First-principles data

crystal, space group, functional, remark, formation enthalpy [eV atom⁻¹]
TiMoN2, "P-6, hexagonal", PET-OMat-S (machine-learned potential), -, -0.9
In2GaSb3, "P3m1, trigonal", PBE+D3(BJ), -, -0.1
Zr2PbSi, Pmn21, GGA-PBEsol, doubtful: it includes the strain energy of another functional's geometry, -0.5
TlPbI3, "Pm-3m, cubic", r²SCAN, doubtful: it includes the strain energy of another functional's geometry, -0.8
Bi2RuTiO6, "R-3, rhombohedral", GGA-PBEsol, -, -1.7
Li3In, "I4/mmm, tetragonal", GGA-PBE, -, -0.2
CuPt-ordered In2PAs, "R3m, rhombohedral", r2SCAN+D3(BJ), doubtful: it includes the strain energy of another functional's geometry, -0.4
BaNbPO2, "P4/mmm, tetragonal", MACE-MPA-0 (machine-learned potential), -, -2.0